When tetragonal Nb6WPt (space group I4/mmm) is calculated with DFT (PBEsol) (remark: without LO-TO splitting), the highest-frequency Γ mode without LO–TO splitting is 245 cm⁻¹.
We ran DFT (PBEsol) on hexagonal Ti3Ir2NiAl3 (space group P-62m) and found that its mean atomic volume is 15 Å³ per atom.
We ran DFT (LDA) on orthorhombic La2Zn3Ge (space group Pmm2) and found that its formation energy is -0.5 eV per atom.
When orthorhombic Ta3W2Ru (space group Cmm2) is calculated with MACE-MPA-0 (machine-learned potential), the lowest q = 0 optical phonon frequency ν_opt (minus sign if imaginary) is 53.53 cm⁻¹.
When orthorhombic CsInSe (space group Cmcm) is calculated with HISS, the mean atomic volume is 36 Å³ per atom.
We ran PBEsol+DMFT on tetragonal NbNi2Mg (space group P4/mmm) and found that its largest long-lived d-shell local moment in the paramagnetic state is 0.129 μB, its largest unscreened (instantaneous) d-shell local moment is 1.766 μB and its quasi-particle mass in units of the bare band mass is 1.282.
When Ti3NbAl2C2 (space group P3m1) is calculated with DFT (r2SCAN), the formation energy is -0.8 eV per atom.
We ran DFT (PBEsol) on monoclinic Cd3Zn3S2Se4 (space group Cm) and found that its formation energy is -0.6 eV per atom.
We ran rev-vdW-DF2 on tetragonal TaNbW3 (space group I4mm) and found that its DOS within ~0.2 eV of E_F is 0.505 states/eV per atom.
We ran hybrid DFT (HSE06) on LaIrGaN (space group P4/nmm) (on the lattice of LaPtGaN) and found that its DOS within ~0.2 eV of E_F is 0.285 states/eV per atom.
We ran AM05 on PdNi2Ga (space group P4/mmm) (+0.8% biaxial strain in the (110) plane) and found that its magnetization M is 0.2 μB per atom.
We ran WC on orthorhombic Na2FeBr4 (space group Cmmm) and found that its DOS within ~0.4 eV of E_F is 0.448 states/eV per atom, its near-E_F spin polarization is -99.99 % and its maximum spin magnetic moment on a single atom is 3.385 μB.
When SnGe3C2 (space group Cm) is calculated with hybrid DFT (HSE06) (remark: without LO-TO splitting), the highest-frequency Γ mode without LO–TO splitting is 1010 cm⁻¹.
When cubic Rb2NaCaF6 (space group Fm-3m) (at 3 GPa) is calculated with hybrid DFT (HSE06), the mean atomic volume is 17 Å³ per atom.
When Si2CGe (space group P-4m2) (-1% uniaxial strain along [100]) is calculated with hybrid DFT (HSE06) (remark: doubtful), the calculated E_g is 0.2 eV.
When SrPtO3 (space group Cmcm) is calculated with DD-RSH-CAM, the calculated E_g is 3.7 eV.